Calculated properties

| Formula | Space group | Case | Functional | Remark | Result |
|---|---|---|---|---|---|
| Mg4Y5Zn | P4/mmm | (101) surface, 10.8 Å film | DFT (PBEsol) | - | DOS within ~0.2 eV of E_F 1.206 states/eV per atom |
| Zr5Mo(110) surface | P4/mmm | 4.7 Å thick film | r2SCAN meta-GGA | - | DOS within ~0.2 eV of E_F 1.250 states/eV per atom |
| Au2Cu3In(10-10) surface | P-62m | 8.5 Å thick film | DFT (PBEsol) | - | DOS within ~0.2 eV of E_F 0.345 states/eV per atom |
| Ca2Mg6Y | P6/mmm | - | r2SCAN+SOC | doubtful | DOS within ~0.2 eV of E_F 0.753 states/eV per atom |
| Ti4Ru5Al(101) surface | P4/mmm | 8.9 Å thick film | r2SCAN meta-GGA | - | DOS within ~0.2 eV of E_F 0.406 states/eV per atom |
| WCoPt2 | I4/mmm | - | DFT (PBEsol) | - | DOS within ~0.2 eV of E_F 1.159 states/eV per atom; mean Fermi speed 2.548 10⁵ m/s; spin polarisation in the vicinity of the Fermi level -40.33 %; shear modulus (VRH average) 141.0 GPa; Hill Young's modulus E_H 366.7 GPa; elastic stiffness constant C11 420.9 GPa |
| Mg2LaZn2 | - | film, in (100) orientation,, thickness t ≈ 9 Å (ordered-cell indices) | DFT (PBEsol) | - | DOS within ~0.2 eV of E_F 0.829 states/eV per atom |
| LaNi2BiAs(100) surface | P4/nmm | 8.8 Å thick film | v2-sregTM | doubtful: the cells may differ in a second way, such as a distortion that only some of them made, so their differences needn't come from the stated change | DOS within ~0.2 eV of E_F 0.688 states/eV per atom |
| V7W2Mo2(001) surface | C2/m | 17.1 Å thick film | DFT (PBEsol) | - | DOS within ~0.2 eV of E_F 0.959 states/eV per atom |
| Al12Si | Im-3 | (001) surface, 3.8 Å film | r2SCAN+D3(BJ) | doubtful | DOS within ~0.2 eV of E_F 0.593 states/eV per atom |
| C14 TiCr2(10-10) surface | - | 12.5 Å thick film | DFT-LDA | - | DOS within ~0.2 eV of E_F 1.074 states/eV per atom |
| PdAu2Al6(001) surface | Immm | 19.0 Å thick film | r2SCAN+rVV10 | - | DOS within ~0.2 eV of E_F 0.401 states/eV per atom |